According to HSE06, Si substituting for Al (4-fold site) in RuPtAl4 [R-3m] (1 in 16) has an average DOS within approximately ±0.4 eV of the Fermi level of 0.334 states/eV per atom. According to HSE06, tetragonal GaCo$_{2}$Y$_{2}$ [P4/mbm] has an average DOS within approximately ±0.4 eV of the Fermi level of 0.492 states/eV per atom, a spin polarisation near the Fermi level of -17.33 % and a maximum site-projected spin moment of 1.628 Bohr magnetons.